When one H2 molecule in amorphous ZnSnO3 is calculated with r²SCAN on r²SCAN+rVV10 geometries (remark: not checked against measurements; a learned potential made the glass; for the intact gas, which may also react with the glass; in some cells one of the path's saddles is unconfirmed, so the barrier may be too low, or a lower path may be missing, or the gas reacts beyond the saddle, or the energy may include a settling of the glass, or a lower site may be missing), the migration barrier from the lowest-energy site to the highest saddle point on the most favorable path through the glass, median across 3 simulation cells is 1.45 eV.
We ran PBE0-D3(BJ) on r²SCAN+rVV10 geometries on one Ne atom in amorphous La2Si2O7 network (at one cell's bottleneck, centred 1.87 Å from the nearest atom of the undisturbed glass, closest contact Ne to O 2.37 Å) (remark: not checked against measurements; a learned potential made the glass; bonds of the glass change; the gas only turns or shifts at the saddle; counted from a lower form of the glass; a structure isn't fully relaxed; the top is approximate, as no saddle converged) and found that its overall diffusion barrier along the optimal minimum-energy path (MEP) through the glass, referenced to the lowest-energy site is 1.47 eV.